{"compound": "α-AlF₃(01-12) at its fivefold-coordinated site", "system": "reaction Al* + 3 F* + Hhfac(g) → Al vacancy + AlF2(hfac)(g) + HF(g) at a top Al atom (originally bonded to 5 F), 1.92 nm² surface cell", "method": "ωB97M-V//r2SCAN+rVV10", "remark": "r2SCAN+rVV10 missed its lab check on which materials etch", "overall reaction energy, normalised to the number of atoms removed [eV]": 4.53}